Computed values

crystal & space group & case & theory & remark & highest phonon wavenumber at q = 0 (without LO–TO splitting) [cm^-1] \\
\hline
NbIrCo & #194 & - & HSE06 hybrid DFT & without LO-TO splitting & 245 \\
In$_{3}$AlP$_{2}$Bi$_{2}$ & #1 & - & SevenNet-0 (machine-learned potential) & without LO-TO splitting & 387 \\
Hf$_{2}$Ti$_{3}$Fe & #166 & - & MACE-MPA-0 (machine-learned potential) & without LO-TO splitting & 253 \\
La6In3PSe2 & C2/m & - & DFT (PBEsol) & without LO-TO splitting & 308 \\
ScPtNiGa & P63mc & - & PET-OMat-S (machine-learned potential) & without LO-TO splitting & 230 \\
Na$_{2}$InGaTe$_{4}$ & #38 & - & DFT (PBEsol) & without LO-TO splitting & 217 \\
La5CSe4 & I4 & - & DFT (PBEsol) & without LO-TO splitting & 287 \\
WNb$_{2}$MoAs$_{4}$ & #25 & - & PET-OMAD-S (machine-learned potential) & without LO-TO splitting & 284 \\
MoCoSi & #129 & - & DFT (PBEsol) & without LO-TO splitting & 447 \\
YSc$_{2}$Al$_{3}$N$_{6}$ & #8 & - & PET-MAD-S 1.6 (machine-learned potential) & without LO-TO splitting & 764 \\
UV2 & Fd-3m & - & HSE06 hybrid DFT & without LO-TO splitting & 321 \\
CeCuHf$_{2}$N$_{4}$ & #63 & - & PET-OMat-S (machine-learned potential) & without LO-TO splitting & 723 \\
Ti$_{5}$Ir$_{7}$ & #164 & - & SevenNet-l3i5 (machine-learned potential) & without LO-TO splitting & 355 \\
Zn$_{3}$CdS$_{2}$Se$_{2}$ & #166 & - & MACE-MPA-0 (machine-learned potential) & without LO-TO splitting & 256 \\
VCu7Ge2 & I4/mmm & - & MACE-MPA-0 (machine-learned potential) & without LO-TO splitting & 222 \\
C$_{8}$H$_{4}$Cr$_{2}$Se$_{8}$P$_{2}$ & #64 & - & rVV10 & without LO-TO splitting & 2352 \\
Sc$_{5}$GaAs$_{6}$ & #123 & - & PET-OMAD-S (machine-learned potential) & without LO-TO splitting & 245 \\
Fe$_{4}$Mn$_{3}$Ni & #47 & - & PET-OMat-S (machine-learned potential) & without LO-TO splitting & 304 \\
Hf$_{3}$NiO & #63 & - & PET-OMAD-S (machine-learned potential) & without LO-TO splitting & 441 \\
Bi$_{2}$Au$_{2}$Sn & #156 & - & MACE-MPA-0 (machine-learned potential) & doubtful: it relaxed to a cell whose proportions differ from the given one's by over 8%; without LO-TO splitting & 117 \\
YZrCo$_{2}$ & #123 & - & MACE-MPA-0 (machine-learned potential) & without LO-TO splitting & 183 \\
SrRh2Se6 & P-31m & - & HSE06 hybrid DFT & without LO-TO splitting & 212 \\
NaMgSbCl6 & P312 & - & MACE-MPA-0+D3(BJ) (machine-learned potential) & without LO-TO splitting & 275 \\
Hf3ZrBi2P2 & P3m1 & - & DFT (PBEsol) & without LO-TO splitting & 389 \\
Pb$_{4}$SnSe$_{2}$Te$_{3}$ & #107 & - & DFT (PBEsol) & without LO-TO splitting & 130 \\
AlSe & - & nanosheet, -2% biaxial strain in its plane & DFT (PBEsol) & without LO-TO splitting & 466 \\
Fe5RhPd2 & I4/mmm & - & MACE-MPA-0 (machine-learned potential) & without LO-TO splitting & 232 \\
C$_{8}$H$_{7}$BrO$_{2}$Ru & #2 & at 6 GPa & PET-MAD-S 1.6+D3(BJ) (machine-learned potential) & without LO-TO splitting & 3337 \\
GeC & #156 & at 20 GPa & PET-OMat-S (machine-learned potential) & without LO-TO splitting & 844 \\
Au$_{6}$NiBi & #123 & - & PET-OMat-S (machine-learned potential) & without LO-TO splitting & 146 \\
HgGeZn2Te4 & C2/m & - & PET-OMAD-S (machine-learned potential) & without LO-TO splitting & 150 \\
C$_{14}$H$_{16}$N$_{2}$O$_{6}$ & #2 & - & PET-MAD-S 1.6+D3(BJ) (machine-learned potential) & without LO-TO splitting & 3641 \\